Simulation summary

At the r2SCAN (our DFT code, on VASP's structure) level, the Ga-doped a-Ti₀.₃₃(Si,Ge)0.67/Si₀.₅Ge₀.₅ interface (sample 2, dopant on Si site 2 in layer 1, coordination 1 Ti + 2 Ge + 2 Si) shows a segregation energy with respect to a bulk site of -0.27 eV and an electron barrier height shift of 0.160 eV.
At the r2SCAN (VASP, relaxed) level, sample 7 of silicon contacted by amorphous Ti₀.₅₀Si₀.₅₀ with the Si atom at site 1 of plane 2 (adjacent to 1 Ti and 4 Si) replaced by P shows a segregation energy with respect to a bulk site of -0.36 eV, an electron barrier height shift of -0.190 eV and an added volume ΔV from the dopant of -2.27 Å³.
At the HSE06 + spin-orbit coupling level, substitutional As on Ge site 3 of plane 2, with 1 Ge and 3 Si nearest neighbors, in sample 3 of an amorphous Ti₀.₃₃(Si,Ge)0.67 contact to Si₀.₅Ge₀.₅ shows a segregation energy with respect to a bulk site of -0.85 eV and an electron barrier height shift of -0.620 eV.
At the r2SCAN (VASP, unrelaxed) level, the selenium dopant occupying the silicon position next to 3 Ge and 1 Si (site 1) within amorphous Ti₀.₅₀(Si,Ge)0.50 in contact with Si₀.₅Ge₀.₅ (wide sample 6) shows a segregation energy with respect to a bulk site of -1.76 eV and an electron barrier height shift of -0.292 eV.
At the r2SCAN (VASP, unrelaxed) level, As for Si in plane 2 (site 7, with 2 Ti and 4 Si as neighbours) at a contact of amorphous Ti0.50Si0.50 on Si, wide sample 1 shows a segregation energy with respect to a bulk site of -0.44 eV and an electron barrier height shift of -0.083 eV.
At the HSE06 + spin-orbit coupling level, substitutional Sb on Ge site 4 of plane 2, with 3 Ge and 1 Si nearest neighbors, in sample 1 of an amorphous Ti₀.₃₃(Si,Ge)0.67 contact to Si₀.₅Ge₀.₅ shows a segregation energy with respect to a bulk site of -0.77 eV and an electron barrier height shift of -0.611 eV.
At the r2SCAN (our DFT code, on VASP's structure, spin orbit: False) level, Sn substituting for Si in plane 3 (site 1, 4 Si neighbors) at the a-Mo₀.₃₃Si₀.₆₇/Si interface, sample 2 shows a segregation energy with respect to a bulk site of 0.08 eV and an electron barrier height shift of -0.015 eV.
At the r2SCAN (VASP, relaxed) level, B in a void of the film (site 1, with 2 Ti and 4 Si as neighbours) at a contact of amorphous Ti0.50Si0.50 on Si, wide sample 8 shows a segregation energy with respect to a bulk site of -0.46 eV, an electron barrier height shift of 0.014 eV and an added volume ΔV from the dopant of 4.91 Å³.
According to HSE06 + spin-orbit coupling, substitutional Ga on Si site 13 (6 Ti and 1 Si neighbors) in the film of the amorphous Ti₀.₅₀Si₀.₅₀/Si contact (sample 8) has a segregation energy with respect to a bulk site of -0.89 eV and an electron barrier height shift of 0.05 eV.
At the r2SCAN (VASP, relaxed) level, Sb substituting for Si in plane 2 (site 1, 4 Si neighbors) at the a-Ti₀.₅₀Si₀.₅₀/Si interface, sample 1 shows a segregation energy with respect to a bulk site of -0.7 eV, an electron barrier height shift of -0.043 eV and an added volume ΔV from the dopant of 10.1 Å³.
According to r2SCAN (VASP, relaxed), the boron impurity in a cavity of the amorphous Ti₀.₅₀(Si,Ge)0.50 overlayer at its contact with the Si₀.₅Ge₀.₅ substrate (site 2, neighbouring 3 Ti, 2 Ge and 4 Si, sample 16) has a segregation energy with respect to a bulk site of 0.03 eV, an electron barrier height shift of -0.075 eV and an added volume ΔV from the dopant of -1.06 Å³.
At the HSE06 + spin-orbit coupling level, sample 1 of silicon contacted by amorphous Co₀.₅₀Si₀.₅₀ with the Si atom at site 1 of plane 1 (adjacent to 3 Co and 2 Si) replaced by P shows a segregation energy with respect to a bulk site of -1.06 eV and an electron barrier height shift of -0.100 eV.